Computed values

formula; symmetry; functional; result
rhombohedral Al5P2As2Sb; R3m; PET-OMAD-S (machine-learned potential); formation energy -0.39 eV/atom
rhombohedral Li3Cr3NiO8; R-3m; PBE+U; maximum atom-resolved spin moment 2.920 μ_B
orthorhombic Li2AgSb; Cmcm; PBEsol+D3; formation energy -0.37 eV/atom
monoclinic Sr2PtSO6; C2/m; DFT (PBEsol); average volume per atom 14.0 Å³ per atom